Calculated properties

[DFT (PBE)] ordered Ga0.6Al0.4Sb(11-20) slab in No. 160, 4.3 Å film: electron affinity = 3.81 eV
[HSE06@PBE] Ga2TeSe, sheet: calculated band gap = 2.59 eV
[DFT (PBEsol)] AlAsInN in No. 156: density = 5.306 g/cm³, mean distance to the nearest neighbour = 2.193 Å, lattice constant a = 3.559 Å, lattice constant c = 26.34 Å, mean distance from N to its 4 nearest neighbours = 2.116 Å, mean distance from As to its 4 nearest neighbours = 2.520 Å
[DFT (PBE)] Li8Ge2SO7 in Pm: static dielectric constant = 9.9
[DFT (PBE)] B6Mn2Ti in No. 166, neutral boron vacancy defect, 36-atom cell, from the pure elements: formation energy = 0.89 eV
[AM05] TiS, (11-20) film, about 11 Å thick, with Te for the outermost S: net magnetic moment = 0.12 μB/atom
[DFT (r2SCAN)] FeO4Ta(001) slab in No. 14, 5.1 Å film (remark: not the ground state): net magnetic moment = 0.83 μB/atom
[TPSS] hcp La: calculated band gap = 0.00 eV; vs experiment: La (phase not stated): band gap 0 eV (a metal, no gap)